DFT results

compound, symmetry, system, functional, remark, result
AgCd2GaSe4, I-42m, "aluminum atom occupying a gallium lattice site (Al_Ga), 1 in 5", r2SCAN meta-GGA, -, lattice parameter along the a axis 6.081 angstrom; lattice parameter c 11.60 angstrom; average of the 4 shortest interatomic distances from the doping site 2.399 angstrom; change in average atomic volume -0.104 %
Si13C, Imm2, "neutral silicon interstitial (Si_i), 28-atom cell, C-rich", HSE06 hybrid DFT, doubtful: it includes the strain energy of another functional's geometry, formation energy E_f 1.92 eV